Crystal	Symmetry	Case	experiment	Method	Static relative permittivity
InCuSiS4	I-4	+0.5% biaxial strain in the (001) plane	-	DFT-PBEsol	10.1
Zn3CdS2Se2	Amm2	-	-	DFT-r2SCAN	9.4
AlYLu2O6	R-3	-	-	DFT-PBEsol	15.2
PtRb2Se2	Immm	-	-	DFT-PBEsol	9.7
theta-aluminum oxide	C2/m	+2% biaxial strain in the (001) plane, other dimensions held	unstrained Al2O3 (R-3c): static permittivity 9.7 (at 10 GHz, substrate)	DFT-r2SCAN	8.8
Ga4S4TeSe	Imm2	-	-	DFT-PBEsol	8.9
NiAs-type magnesium telluride	P63/mmc	+1.5% biaxial strain in the (0001) plane, other dimensions held	unstrained MgTe (β, wurtzite, P63mc): static permittivity 6.1	AM05	20.8
GaAlY2N4	C2/m	-	-	DFT-r2SCAN	40.3
BaYBS4	C2/m	-	-	DFT-PBEsol	19.4
BeMg3SeTeS2	Cm	-	-	DFT-r2SCAN	7.3
SnF3	Fm-3m	-	-	DFT-PBEsol	9.0
CdZn2PBr3	Pm	-	-	DFT-PBEsol	8.7